non-crystalline Al2O3 carrying 7.2 fluorine atoms per nm² of surface, intact adsorbed HCl, coverage = 0.90/nm2 / r2SCAN on r2SCAN+rVV10 geometries (remark: one small patch, and a learned potential made the glass; the surface is metastable, as it has a lower form; a bond of the surface opens) / ΔE_vac relative to the adsorbate-free surface -0.01 eV